r2SCAN run on tetragonal IrInSn in #129, no spin finished: theoretical E_gap = 0.00 eV